Formula & Symmetry & System & Functional & Remark & Result \\
\hline
β-Ga$_{2}$O$_{3}$ & - & pair made of a H interstitial defect and a H interstitial defect, most stable geometry for each charge state & DD-r2SCAN & the pair may not be bound; not checked against measurements & lowest principal value of the elastic dipole tensor for q = +2, E$_{F}$ = E$_{VBM}$ (positive = expansive) 4.5 eV; middle eigenvalue of the elastic dipole tensor, charge state +2, E$_{F}$ at the valence band maximum (positive for lattice expansion) 6.9 eV; highest elastic dipole principal value for the defect with charge +2, Fermi level at the top of the valence band (expansion positive) 10.0 eV \\
gas-phase dissociative ionization e⁻ + MoCl2(NCMe) → MoCl(NCMe) + Cl⁺ + 2 e⁻ & - & NCMe: acetonitrile & B2GP-PLYP-D3(BJ)//ωB97X-D3(BJ) & not checked against measurements; a ground state's spin is unsure & E$_{th}$ (thermochemical, 0 K) 17.25 eV \\
O vacancy at the 180° domain boundary on the (010) plane in polar Pca2₁ HfO$_{2}$ & - & with the tetragonal pattern reversed and the polar layers in register, which is locally Pbca, charge 0, defect at (0.25, 0.75, 0.25) of the non-polar parent's cell, 3-fold O site, one defect per 53 Å² of wall, wall moving with oxygen staying in its cation tetrahedron & r2SCAN on r2SCAN+rVV10 geometries & not checked against measurements & activation energy for the domain wall to step through the defect (easier direction) 1.824 eV; energy barrier for the DW to step through the point defect, hard direction of motion 1.881 eV; overall DW propagation barrier across the defect site (easier direction) 2.076 eV; highest overall energy barrier for domain-wall motion past the defect in the harder direction 2.076 eV; domain-wall motion barrier without the defect, for the same wall area 2.063 eV \\
an O vacancy near the interface of amorphous ZrO2 on amorphous SiO2 & - & 2.7 Å into the amorphous ZrO2 from interface 1, total charge +1, reaction: H in the O vacancy → the vacancy + H on a nearby anion & DFT-r2SCAN & one path at one site in one model; not checked against measurements & barrier for the forward reaction 2.82 eV \\
InGaZnO$_{4}$ with an amorphous structure & - & In atom (neighbours O at 2.10, 2.13, 2.15, 2.18, 2.29 and 2.31 Å; nearest metal Zn at 3.10 Å; 4.4 Å from the defect) at an O vacancy holding one H (charge 0; as H on metal; the missing O was bonded to 1 In, 1 Ga and 1 Zn; nearest metals Ga at 1.6 Å, In at 1.8 Å, Ga at 2.6 Å, Ga at 3.5 Å and Ga at 3.6 Å) & HSE06 on r2SCAN geometries & a learned potential made the glass; the structure isn't a minimum in HSE06; this form is never the stable one in HSE06 & local s spin magnetization inside the PAW sphere 0.002 electrons; n$_{p}$↑ − n$_{p}$↓ within the atomic PAW sphere 0.000 electrons; on-site d spin population (PAW sphere) 0.001 electrons \\
CoSi2 & Fm-3m & slip by [100] on (001), between atomic planes 1.36 Å apart, under 2% compressive biaxial strain in the plane & DFT-r2SCAN & - & Burgers vector magnitude of the slip 5.209 Å \\
Co(CO)* on Co/Si-terminated CoSi(100) & - & - & optB88-vdW//rev-vdW-DF2 & the same calculation in rev-vdW-DF2 missed its lab check & formation energy relative to Co(s), CH$_{4}$(g), H$_{2}$O(g) and H$_{2}$(g) 1.61 eV \\
amorphous In-Ga-Zn oxide (In:Ga:Zn = 1:1:2) & - & O atom (bonded to 1 Ga and 2 Zn; 3.56 Å from the defect) at interstitial H (charge +1; as a hydroxyl; nearest metals Zn at 2.6 Å, In at 2.6 Å, In at 2.8 Å, Zn at 2.8 Å and Ga at 3.0 Å) & DFT-r2SCAN & such values missed their lab check; a learned potential made the glass & ¹⁷O quadrupolar coupling constant C_Q 4.47 MHz; asymmetry η$_{Q}$ of the quadrupole coupling tensor 0.29 \\
RuAl & Pm-3m & free-standing 1.48 nm thick (110) film, 7 atomic layers, 300 K, current along [001] & PBEsol on rescaled r2SCAN geometries & not checked against measurements; functionals differ widely on its moments & ballistic conductance divided by width (G$_{b}$/W) 21.5 G₀/nm; ballistic conductance per unit cross-sectional area 1.13 ×10¹⁵ S/m²; specific ballistic conductance (G/A) divided by its bulk value 0.882; bulk-normalized conductivity (CRTA, same τ as bulk) 0.718 \\
SiMe3(OMe) adsorbed on bare α-MoO3(010) & - & coverage 0.77 per nm², reacted: its Si on 1 O, rearranged, and in the adsorbate 1 Si-C bond opened and 1 C-O bond formed & r2SCAN+rVV10 & not checked against measurements; electrons probably enter the slab's conduction band, so it's sensitive to the cell and method; other products may be lower & E$_{ads}$ for reactive adsorption from the gas phase (negative if exothermic) -0.92 eV \\
pristine W(110) & - & reaction HfCp(NMe2)3 → C11H22HfN3* + H* (by C-H scission; HfCp(NMe2)3 = (cyclopentadienyl)tris(dimethylamido)hafnium) at a full inhibitor layer of pyrrole (bound by pyrrole → C4H4N* + ½ H2; 4.7 per nm²), less one molecule per cell,, 1.48 nm² surface unit cell, gas-phase pressure of 10 Pa & transition-state theory on r2SCAN+rVV10 & not checked against measurements; with estimated vibrations & base-10 logarithm of the Arrhenius A factor for reaction from the adsorbed precursor state in s⁻¹ at 250 °C 8.2; log10 k$_{fwd}$ (k$_{fwd}$ in s⁻¹, adsorbed reactant) at 250 °C 0.9 \\
α-Al2O3 & R-3c & Sb on Al's site, neutral & DFT-HSE06 & - & on-site force constant of Sb along the softest direction 17.1 eV/Å²; on-site force constant of Sb along the intermediate principal axis 23.8 eV/Å²; on-site IFC of Sb (stiffest axis) 23.8 eV/Å² \\
Hf$_{0.5}$Zr$_{0.5}$O$_{2}$ (polar orthorhombic, No. 29) doped with Y and Ta on 6.25% and 6.25% of the cation sites respectively & - & zero stress, single Hf$_{14}$Zr$_{14}$Y$_{2}$Ta$_{2}$O$_{64}$ SQS cell, homogeneous polarization switching with polar and spacer layers interchanged & HSE06 on r2SCAN+rVV10 geometries & another path to the same state is lower & theoretical bandgap energy (at the transition state) 5.80 eV \\
Σ55 (756)[11-2] symmetric tilt grain boundary in bcc Mo & - & - & RPBE & the same calculation in r2SCAN missed its lab check & grain-boundary energy, γ$_{GB}$ 1.885 J m⁻² \\
polar orthorhombic (Pca21) Hf0.5Zr0.5O2 with Ge on 6.25% of the cation sites & - & (001) film at 0% biaxial strain, one quasi-random Hf15Zr15Ge2O64 cell, single domain, axis 1 the long one and 3 along the polarization as counted from fluorite & r2SCAN+rVV10 & not checked against measurements & clamped-film piezoelectric coefficient d$_{33}$,f along the film normal -4.55 pm/V \\
NbRh & #10 & - & r2SCAN with spin–orbit coupling & not checked against measurements; the lattice has imaginary phonons at 295 K in one or more functionals & specific Sharvin conductance, (001) plane 0.731 ×10¹⁵ S/m²; specific Sharvin conductance, (100) plane 0.995 ×10¹⁵ S/m²; specific Sharvin conductance, (010) plane 1.01 ×10¹⁵ S/m²; specific Sharvin conductance, (110) plane 1.07 ×10¹⁵ S/m²; specific Sharvin conductance, (101) plane 0.868 ×10¹⁵ S/m²; specific Sharvin conductance, (011) plane 0.994 ×10¹⁵ S/m² \\
YAG (Y$_{3}$Al$_{5}$O$_{12}$) & - & Si-for-Y substitution & r2SCAN with HSE06 band edges & a charge may not be stable; such peaks were too low in GaN; this method missed its lab check on levels & vertical emission energy for radiative hole capture by the 0 state 2.34 eV \\
LaAu2Si2 & I4/mmm & r2SCAN structure & DFT-r2SCAN & - & average Fermi velocity 8.48 ×10⁵ m/s \\
Lu-doped polar orthorhombic HfO$_{2}$ (Pca2₁) with Lu on 6.25% of cation sites and charge-compensating vacancies on 1.56% of O sites & - & fully relaxed, one Hf$_{30}$Lu$_{2}$O$_{63}$ special quasirandom structure (SQS), single-domain, x_1 along the long axis and x_3 along P, with P referenced to fluorite & DFT-r2SCAN & not checked against measurements & piezoelectric modulus e$_{33}$ -1.15 C/m2; piezoelectric modulus e$_{31}$ -1.58 C/m2; piezoelectric modulus e$_{32}$ -1.34 C/m2; piezoelectric modulus e$_{15}$ -0.24 C/m2; piezoelectric modulus e$_{24}$ 0.60 C/m2 \\
zinc-blende BP & F-43m & C on P's site, charge -1 & DFT-r2SCAN & - & distance of the carbon atom from its nominal lattice position 0.00 Å \\
β-Si$_{3}$N$_{4}$(0001) with 6.0 NH$_{2}$ and 6.0 NH per nm², after replacing 4.0 NH$_{2}$ per nm² by F & - & cell area 1.50 nm² & HSE06//r2SCAN+rVV10 & - & E$_{VBM}$ − E$_{vac}$ for the upper half of the slab -6.16 eV; lowest empty level of the top half of the slab, measured from vacuum -0.69 eV \\
dissociative electron capture by InBr yielding In⁻ + Br in the gas phase & - & - & CCSD(T)//ωB97X-D3(BJ) & not checked against measurements; an atom's spin-orbit lowering may be too small & E$_{th}$ (thermochemical, 0 K) 3.52 eV \\
bare Rh(111) surface & - & intact adsorbed acetylacetone (enol), adsorbate coverage of 1.01 per nm² & r2SCAN on r2SCAN+rVV10 geometries & - & work function Φ of the adsorbate/substrate system 4.34 eV \\
gaseous MoCl5(NHMe2) & - & name: pentachloro(dimethylamine)molybdenum & r2SCAN-D4//ωB97X-D3(BJ) & not checked against measurements & vertical ionization energy 8.21 eV; EA (vertical) 3.15 eV; adiabatic electron affinity 3.59 eV; vertical detachment energy of the anion 3.63 eV \\